{"formula": "an adlayer of ZrCp on Al-terminated D023-ZrAl3(110)", "case": "2.45 nm² cell", "xc": "optB88-vdW//rev-vdW-DF2", "remark": "not checked against measurements", "ΔEf per adsorbate at 0.4 nm^-2 vs. Zr(s), CH4(g), H2(g), mean [eV]": 3.42, "ΔEf per adsorbate at 0.8 nm^-2 vs. Zr(s), CH4(g), H2(g), mean [eV]": 3.41, "ΔEf per adsorbate at 1.6 nm^-2 vs. Zr(s), CH4(g), H2(g), mean [eV]": 3.41, "ΔEf per adsorbate at 2.0 nm^-2 vs. Zr(s), CH4(g), H2(g), mean [eV]": 3.43, "ΔEf per adsorbate at 2.9 nm^-2 vs. Zr(s), CH4(g), H2(g), mean [eV]": 3.53, "ΔEf per adsorbate at 3.3 nm^-2 vs. Zr(s), CH4(g), H2(g), mean [eV]": 3.67}
{"formula": "Al3Ti", "sg": "I4/mmm", "case": "free-standing 1.58 nm diameter [100] nanowire, D022 structure, 48 atoms per repeat, as Al36Ti12", "xc": "PBEsol on rescaled r²SCAN geometries", "remark": "functionals differ widely on its moments", "g(EF), electronic density of states per atom at the Fermi level [states/(eV atom)]": 0.677}
{"formula": "AsGa", "case": "interstitial Ta, most favourable atomic arrangement for each defect charge", "xc": "r2SCAN", "algebraically smallest eigenvalue of Pij, the elastic dipole tensor, in the 0 charge state (positive if the crystal expands) [eV]": 4.7, "intermediate eigenvalue of the elastic dipole tensor in charge state 0 (positive for lattice expansion) [eV]": 4.7, "maximum eigenvalue of the elastic dipole tensor Pij for q = 0 (positive = expansive) [eV]": 9.2}
{"formula": "α-quartz O2Si", "case": "defect pair of a Hf dopant on a Si site and interstitial Cu, charge 0, spin 1/2, about C1 symmetry, nucleus: Hf with 4 O at 1.93 to 1.98 Å and 1 Cu at 2.61 Å, part of the defect, 2.61 Å from the atom with the most spin", "xc": "HSE06", "remark": "hardly checked against measurements for such a metal; this charge is never the stable one; the isotropic part lacks core polarization", "isotropic hyperfine coupling constant of ¹⁷⁷Hf [MHz]": 259, "¹⁷⁷Hf anisotropic hyperfine parameter b (A∥ = a + 2b) [MHz]": 10.6}